Compound; Space group; Method; Result
K6MgTe4; P6_3mc, hexagonal; r²SCAN+rVV10; B_0 17 GPa
Ti4Cu2O; Fd-3m, cubic; r²SCAN; E_f -0.97 eV per atom
C16H15N3; P-1, triclinic; G0W0 from r²SCAN, before the exciton; calculated G0W0 band gap without excitonic effects 4.29 eV
AgVCl5; C2/c; HSE06; mean atomic volume 39.7 Å³ per atom
Mn3P (001) surface; I-4, tetragonal; r²SCAN; work function Φ 4.28 eV
Ti2ZnN; Cmcm, orthorhombic; linear response in r²SCAN; λ_ep (r2SCAN) 0.45
TiNb2C2; R-3m; r²SCAN; B_0 236 GPa
ScCuAl (101) surface; Amm2, orthorhombic; r²SCAN; surface energy σ 1.62 J/m²
Mn3Sn (110) surface; Fm-3m, cubic; r²SCAN; surface energy σ 0.99 J/m²
V8MoTc2; C2/m, monoclinic; r²SCAN; "shear modulus 69 GPa; modulus of elasticity in tension 188 GPa"
Mn2ZnGa; P4/mmm, tetragonal; r²SCAN; mean atomic volume 14.2 Å³ per atom
SrBi2O4; C2/m, monoclinic; r²SCAN; mean atomic volume 19.0 Å³ per atom
RbK2Au3P2; R-3m; HSE06; calculated energy band gap 1.66 eV
rocksalt SrS; -; the relaxation of a second structure type (r²SCAN+rVV10); DFT band gap of the zinc-blende phase 3.37 eV
Th2OsSn; P4/mmm, tetragonal; r²SCAN+rVV10; total magnetic moment per atom 0.00 Bohr magnetons per atom
PbMg2F6; P4/mmm; r²SCAN; E_f -3.37 eV per atom